Calculated properties

r2SCAN+rVV10 gives Bi substituting for Si in orthorhombic SiS2 (space group Ibam) (1 in 16) a net spin moment of the cell of 1 μB and a largest spin moment on one atom of 0.272 μB.
SCAN+rVV10 predicts that arsenic at the tellurium position (next to 3 In) in tetragonal AgIn<sub>5</sub>Te<sub>8</sub> (space group P-42m) (1 in 16) (remark: doubtful: the moment doesn't fit the electron count, so bands are partly filled on this k-mesh) has a net spin moment of the cell of 0.689 μB and a largest spin moment on one atom of 0.092 μB.
optB88-vdW gives a neutral hydrogen interstitial in rhombohedral Na<sub>2</sub>LiIrCl<sub>6</sub> (space group R3) (40-atom cell) a net spin moment of the cell of 1 μB and a largest spin moment on one atom of 0.537 μB.
PBEsol+SOC predicts that bromine at the oxygen position (4-fold site) in fergusonite YNbO<sub>4</sub> (space group C2/c) (1 in 16) has a net spin moment of the cell of 0.997 μB, a largest spin moment on one atom of 0.522 μB and a largest orbital moment on one atom, in size of 0.037 μB.
r2SCAN predicts that a neutral Br vacancy in K4H2ClBr (space group P2/m) (32-atom cell) has a net spin moment of the cell of 1 μB and a largest spin moment on one atom of 0.019 μB.
rev-vdW-DF2 gives cadmium at the chromium position in rhombohedral CrCl<sub>3</sub> (1 in 8) a net spin moment of the cell of 20 μB and a largest spin moment on one atom of 2.817 μB.
r2SCAN predicts that a neutral B-on-P antisite (site 4 of 4) in B3P2Sb (space group P3m1) (48-atom cell) (remark: doubtful: the moment doesn't fit the electron count, so bands are partly filled on this k-mesh) has a net spin moment of the cell of 0.673 μB and a largest spin moment on one atom of 0.102 μB.
r2SCAN predicts that Ti substituting for Cu in delafossite LaCuO2 (space group R-3m) (1 in 8) has a net spin moment of the cell of 3 μB.
LDA+U gives potassium at the scandium position in thortveitite (Sc<sub>2</sub>Si<sub>2</sub>O<sub>7</sub>) (1 in 6) a net spin moment of the cell of 2 μB and a largest spin moment on one atom of 0.279 μB.
r2SCAN gives phosphorus at the oxygen position (site 2 of 4) in monoclinic ScCu<sub>4</sub>In<sub>3</sub>O<sub>8</sub> (space group P2/m) (1 in 16) a net spin moment of the cell of 1 μB and a largest spin moment on one atom of 0.186 μB.
v2-sregTM gives a neutral Ti vacancy in tetragonal BaTiO3 (space group P4mm) (40-atom cell) a net spin moment of the cell of 3.967 μB and a largest spin moment on one atom of 0.469 μB.
MS-B86bl gives selenium at the oxygen position (next to 3 V) in monoclinic CaV<sub>2</sub>O<sub>5</sub> (space group P2<sub>1</sub>/m) (1 in 20) a net spin moment of the cell of 0.004 μB and a largest spin moment on one atom of 0.999 μB.
PBEsol gives niobium at the silicon position (site 2 of 2) in α-Si<sub>3</sub>N<sub>4</sub> (space group P31c) (1 in 24) (remark: doubtful: the cell isn't fully relaxed) a net spin moment of the cell of 1 μB and a largest spin moment on one atom of 0.434 μB.
AM05 gives a neutral aluminum vacancy in sodalite-type Cd<sub>4</sub>Al<sub>6</sub>O<sub>12</sub>S (46-atom cell) a net spin moment of the cell of 3.001 μB and a largest spin moment on one atom of 0.518 μB.
r2SCAN+rVV10 gives Sc substituting for Y (6-fold site) in Y7FeI12 (space group R-3) (1 in 14) a net spin moment of the cell of 2 μB and a largest spin moment on one atom of 0.899 μB.
r2SCAN+D3(BJ) gives a neutral bismuth vacancy (site 2 of 4) in trigonal Bi<sub>4</sub>Sb<sub>2</sub>Se<sub>3</sub>Te<sub>6</sub> (space group P3m1) (45-atom cell) (remark: doubtful: the moment doesn't fit the electron count, so bands are partly filled on this k-mesh) a net spin moment of the cell of 1.443 μB and a largest spin moment on one atom of 0.385 μB.
LAK gives chromium at the mercury position in alpha-HgS (1 in 12) a net spin moment of the cell of 4 μB and a largest spin moment on one atom of 3.669 μB.
HSE06 predicts that lanthanum at the calcium position in tetragonal ordered CsCaP<sub>0.5</sub>As<sub>0.5</sub> (space group P4mm) (1 in 8) (remark: doubtful) has a net spin moment of the cell of 0.249 μB and a largest spin moment on one atom of 0.040 μB.
r2SCAN+rVV10 gives gallium at the zinc position in monoclinic Sr<sub>2</sub>MnZnO<sub>2</sub>S<sub>2</sub> (space group Cm) (1 in 4) (remark: doubtful) a net spin moment of the cell of 0.125 μB and a largest spin moment on one atom of 3.888 μB.
PBEsol predicts that neutral antisite sodium on the indium sublattice in tetragonal NaCd<sub>2</sub>InS<sub>4</sub> (space group I-42m) (32-atom cell) (remark: doubtful: the moment doesn't fit the electron count, so bands are partly filled on this k-mesh) has a net spin moment of the cell of 1.888 μB and a largest spin moment on one atom of 0.232 μB.
HSE12 predicts that antimony at the selenium position (next to 2 Bi, 1 La and 3 Li) in monoclinic Li<sub>2</sub>LaBiSe<sub>4</sub> (space group P2/m) (1 in 16) (remark: doubtful) has a net spin moment of the cell of 0.500 μB and a largest spin moment on one atom of 0.134 μB.
PBEsol predicts that lithium at the niobium position in B-Nb<sub>2</sub>O<sub>5</sub> (1 in 8) has a net spin moment of the cell of 4 μB and a largest spin moment on one atom of 1.164 μB.
PBEsol predicts that germanium at the antimony position in monoclinic Sr<sub>4</sub>PSbI<sub>2</sub> (space group P2/m) (1 in 4) has a net spin moment of the cell of 1 μB and a largest spin moment on one atom of 0.398 μB.
r2SCAN gives manganese at the copper position in tetragonal SrCuF<sub>4</sub> (space group I4/mcm) (1 in 4) a net spin moment of the cell of 7.979 μB and a largest spin moment on one atom of 4.348 μB.
r2SCAN gives hydrogen at the oxygen position (site 1 of 3) in triclinic Sr<sub>2</sub>MgMoO<sub>6</sub> (space group P-1) (1 in 24) (remark: doubtful: the moment doesn't fit the electron count, so bands are partly filled on this k-mesh) a net spin moment of the cell of 0.779 μB and a largest spin moment on one atom of 0.165 μB.
r2SCAN gives a neutral Rb vacancy in RbK4CuO2Se (space group P4/mmm) (36-atom cell) a net spin moment of the cell of 1 μB and a largest spin moment on one atom of 0.121 μB.
TASK predicts that neutral antisite scandium on the indium sublattice (site 2 of 2) in rhombohedral RbScIn<sub>2</sub>Cl<sub>6</sub> (space group R3) (40-atom cell) has a net spin moment of the cell of 2 μB and a largest spin moment on one atom of 0.624 μB.
r2SCAN gives germanium at the phosphorus position in rhombohedral Rb<sub>4</sub>CdP<sub>2</sub> (space group R-3m) (1 in 8) a net spin moment of the cell of 1 μB and a largest spin moment on one atom of 0.269 μB.
TM gives sodium at the silicon position in tetragonal ZrSiO<sub>4</sub> (space group I4<sub>1</sub>/amd) (1 in 6) (remark: doubtful: the moment doesn't fit the electron count, so bands are partly filled on this k-mesh) a net spin moment of the cell of 2.343 μB and a largest spin moment on one atom of 0.733 μB.
PBEsol predicts that Li substituting for Co in Mn2CoAl (space group F-43m) (1 in 8) (remark: doubtful) has a net spin moment of the cell of 14 μB and a largest spin moment on one atom of 2.410 μB.
PBEsol gives monoclinic FeNbO<sub>4</sub> (space group C2/m) a net spin moment of the cell of 30 μB and a largest spin moment on one atom of 3.825 μB.
r2SCAN+rVV10 gives cobalt at the copper position in delafossite YCuO<sub>2</sub> (space group R-3m) (1 in 7) a net spin moment of the cell of 2 μB and a largest spin moment on one atom of 1.848 μB.